Calculated properties

wurtzite GaN, B–P complex (BGa–PN), charge 0, atom: Ga with 3 N at 1.93 to 1.94 Å and 1 P at 2.23 Å, 2.2 Å from the defect | PBEsol ΔSCF on r²SCAN geometries (remark: such values missed their lab check, which had only other elements) | Ga 2p XPS chemical shift relative to the defect-free host: -0.16 eV
Si DB backed by three Si atoms near the Si(001)/Al₂O₃ interface, 0.9 Å into the Si from interface 1, the upper (001) face of Si against Al2O3, total charge 0, reaction: Si-H → bare Si + H in a nearby bond | r²SCAN + transition-state theory with a kT/h prefactor (remark: one path at one site in one model; the products have a lower arrangement; the same calculation in HSE06 missed its lab check) | log10(k_rev/s⁻¹) with zero-point energy correction at 125 °C: 8.0 | log10(k_rev/s⁻¹) with zero-point energy correction at 400 °C: 10.2
GaMe3 adsorbed on fluorinated monoclinic HfO2(001), with 7.6 bridging F per nm², undissociated, 0.95 molecules/nm² | HSE06-D3//r²SCAN+rVV10 (remark: not checked against measurements; one of several forms of this termination; the surface is metastable, as it has a lower form) | adsorbate binding energy Eb (more negative = stronger binding): -1.18 eV
electron-impact fragmentation of GaH(PH₃) gas into the cation Ga(PH₃)⁺ and the atomic anion H⁻ | PBE0-D3(BJ)//ωB97X-D3(BJ) (remark: not checked against measurements) | Eth (thermochemical, 0 K): 7.50 eV